InAlO<sub>3</sub> (No. 194), (10-10) face, 8.5 Å thick layer | DFT-LDA (remark: doubtful: it includes the strain energy of another functional's geometry) | surface energy: 1.2 J/m2
Mo<sub>5</sub>As<sub>4</sub> (No. 87), (110) face, 13.7 Å thick layer | PET-OMat-S (machine-learned potential) | surface energy: 0.8 J/m2
Fe (Fm-3m), (001) surface, 6.8 Å film | EAM (force field) | surface energy: 1.6 J/m2; vs experiment: Fe (Im-3m): mean surface energy = 2.1 J/m² (generally measured just below the melting point)
MgSiO<sub>3</sub> (No. 12), (001) face, 22.2 Å thick layer | MACE-MPA-0 (machine-learned potential) | surface energy: 1.4 J/m2
ZrTiO<sub>4</sub> (No. 51), (100) face, 9.7 Å thick layer | rigid-ion Morse (force field) | surface energy: 1.7 J/m2
Sb2SeTe2 (Pm), (010) surface, 10.5 Å film | rSCAN (remark: doubtful: it includes the strain energy of another functional's geometry) | surface energy: 0.3 J/m2
Ag<sub>3</sub>PS<sub>4</sub> (No. 31), (100) face, 3.8 Å thick layer | GGA-PBEsol | surface energy: 0.4 J/m2
Pb<sub>2</sub>SeTe (No. 166), (11-20) face, 6.7 Å thick layer | GGA-PBE (remark: doubtful: it includes the strain energy of another functional's geometry) | surface energy: 0.4 J/m2
Ga<sub>2</sub>PSb (No. 156), (11-20) face, 8.1 Å thick layer | r²SCAN | surface energy: 0.4 J/m2
HfZrC<sub>2</sub> (No. 129), (100) face, 4.9 Å thick layer | PET-OMAD-S (machine-learned potential) | surface energy: 3.7 J/m2
ZrGeO4 (I41/a), (001) surface, 8.0 Å film | PET-OMAD-S (machine-learned potential) | surface energy: 1.1 J/m2
RhCo (No. 166), (10-10) face, 5.3 Å thick layer | GGA-PBEsol (remark: doubtful: it includes the strain energy of another functional's geometry) | surface energy: 2.8 J/m2
Al<sub>2</sub>PAs (No. 160), (11-20) face, 11.8 Å thick layer | rSCAN (remark: doubtful: it includes the strain energy of another functional's geometry) | surface energy: 0.9 J/m2
MnFe (P4/mmm), (110) surface, 5.1 Å film | GGA-PBE (remark: doubtful: it includes the strain energy of another functional's geometry) | surface energy: 3.5 J/m2
wurtzite InSb, (11-20) face, 4.7 Å thick layer | GGA-PBE | surface energy: 0.3 J/m2
WSiC<sub>2</sub> (No. 160), (11-20) face, 7.8 Å thick layer | r²SCAN (remark: doubtful: it includes the strain energy of another functional's geometry) | surface energy: 2.1 J/m2